Computed values

Crystal & Space group & System & Theory & Remark & Result & experiment \\
\hline
orthorhombic Ni$_5$Au$_3$ & Cmmm & - & HSE06 & doubtful: the cell isn't fully relaxed & net moment 0.6 μB/atom & - \\
cubic LaCu$_5$ & F-43m & - & PBEsol & - & lowest optical phonon at the zone centre (negative if imaginary) 88.81 cm⁻¹ & - \\
monoclinic SnPtS$_4$ & P2/m & - & HSE06 & - & calculated band gap 1.8 eV & - \\
bcc Cu & - & pressure: 2 GPa & PBEsol & - & density of states within about 0.2 eV of the Fermi level 0.304 states/eV per atom; mean Fermi velocity 10.93 10⁵ m/s; elastic constant C11 168.0 GPa; elastic constant C12 177.4 GPa; elastic constant C44 120.2 GPa & - \\
rhombohedral Sb$_2$S$_3$ & R-3c & pressure: 0.5 GPa & HSE06 & - & onset of strong absorption (10 per μm) 2.475 eV; reflectance at 589 nm 29.76 %; refractive index at 589 nm 3.400; extinction coefficient at 589 nm 0.036; refractive index at 193 nm 1.691; extinction coefficient at 193 nm 2.229 & Sb2S3 (amorphous) at ambient pressure: refractive index 3.148 (at 633 nm, ellipsometry) \\
monoclinic CuGeF$_4$ & C2/c & - & PBEsol & - & largest spin moment on one atom 0.663 μB & - \\
cubic Mg$_2$Pd$_6$B & Fm-3m & - & r²SCAN & - & lattice constant a 8.060 Å; density 8.853 g/cm³; mean distance to the nearest neighbour 2.241 Å; shortest distance from Mg to its first shell of neighbours 2.850 Å; longest distance from Mg to its first shell of neighbours 2.850 Å & - \\
monoclinic ZnAlInS$_2$Te$_2$ & C2 & - & GLLB-SC & doubtful & hole mass (harmonic mean over directions) 0.397 m_e & - \\
hexagonal Y$_3$PdNiCuSi$_3$ & P-6 & - & SevenNet-0 (machine-learned potential) & - & shear modulus (Hill average) 18.64 GPa; Young's modulus (Hill average) 52.60 GPa; elastic constant C11 112.8 GPa; elastic constant C12 86.59 GPa; elastic constant C13 91.57 GPa; elastic constant C33 127.3 GPa & - \\
cubic Zn$_4$N & Pm-3m & - & SevenNet-0 (machine-learned potential) & - & energy of formation 0.3 eV/atom & - \\
tetragonal LiMnAu$_4$Zn$_2$ & P4/mmm & constrained to the MnFeAu$_4$Zn$_2$ lattice & r²SCAN & - & net moment 0.5 μB/atom & - \\
Sr2In6Si & P-3m1 & - & MACE-MPA-0 (machine-learned potential) & - & bulk modulus 35 GPa & - \\
trigonal TiWN$_2$ & P3m1 & uniaxial [1-100] strain of +1.6%, laterally clamped & LAK & - & density of states within about 0.2 eV of the Fermi level 0.577 states/eV per atom & - \\
tetragonal Cu$_2$CdSnTe$_4$ & I-42m & uniaxial [100] strain of +3%, laterally clamped & HSE06 & - & calculated band gap 0.6 eV & - \\
Sc2SbSe & R-3m & - & MACE-MPA-0 (machine-learned potential) & - & bulk modulus 65 GPa & - \\
Co3CuAl3 & R3m & -1.5% uniaxial strain along [0001] & PBEsol & doubtful & mean transverse strain 0.371 % & - \\
orthorhombic YGeNO$_2$ & Imma & - & r2SCAN+rVV10 & - & volume 11 Å³/atom & - \\
monoclinic Ag$_2$SiS$_3$ & P2$_1$/c & uniaxial strain ε = +3% along [010] & GW (G₀W₀@r2SCAN) & - & calculated band gap 2.5 eV & - \\
cubic Pb$_2$ZrTaO$_6$ & Fm-3m & - & SevenNet-l3i5 (machine-learned potential) & - & longitudinal speed of sound in a polycrystal 5.022 km/s; transverse speed of sound in a polycrystal 2.482 km/s; elastic Debye temperature 341.6 K & - \\
BaAl4 & I4/mmm & - & PBEsol & - & density of states within about 0.2 eV of the Fermi level 0.279 states/eV per atom & - \\
Rh2Pd3 & R-3m & at 8 GPa & PET-MAD-S 1.6 (machine-learned potential) & - & volume 14 Å³/atom & - \\
orthorhombic CaZn & Cmcm & - & BEEF-vdW & doubtful & mean Fermi velocity 4.444 10⁵ m/s & - \\
orthorhombic W$_2$MoCo$_3$ & Pmm2 & - & r²SCAN & - & volume 13 Å³/atom & - \\
monoclinic C$_6$H$_8$N$_2$O$_2$ & P2$_1$/c & pressure: 1.5 GPa & HSE06+D3 & - & longest distance from C to its first shell of neighbours 1.472 Å; change in volume -8.321 % & - \\
C6H12N3OP & R3m & - & HISS+SOC & - & calculated smallest direct gap 6.370 eV & - \\
triclinic SrAsP$_2$ & P-1 & - & LDA & doubtful: it includes the strain energy of another functional's geometry & energy of formation -0.6 eV/atom & - \\
orthorhombic ordered PbS$_{0.25}$Se$_{0.75}$ & Cmmm & - & HSE06 & - & calculated band gap 0.8 eV & - \\
α-MoB$_2$ & - & +3% equibiaxial strain in (11-20), other strain components zero & optB88-vdW & - & density of states within about 0.2 eV of the Fermi level 0.583 states/eV per atom; mean Fermi velocity 5.614 10⁵ m/s; energy relative to the unstrained cell 32.47 meV/atom; mean in-plane stress, positive in tension 18.07 GPa & - \\
cubic Ar & Fm-3m & pressure: 4.5 GPa & TM & - & calculated smallest direct gap 9.194 eV & Ar (fcc, Fm-3m) at ambient pressure: band gap 14.15 eV \\
triclinic ordered AgTe$_{0.25}$Se$_{0.25}$S$_{1.5}$ & P1 & - & PBEsol & - & energy of formation 0.0 eV/atom & - \\
V7Co & Pm-3 & - & N12-SX & - & density of states within about 0.2 eV of the Fermi level 0.637 states/eV per atom & - \\
rhombohedral ordered Sn$_{0.5}$Ge$_{0.5}$Se$_{0.5}$Te$_{0.5}$ & R3m & +2% isotropic strain within the (10-10) plane & mBEEF & - & energy relative to the unstrained cell 3.380 meV/atom; mean in-plane stress, positive in tension 1.053 GPa & - \\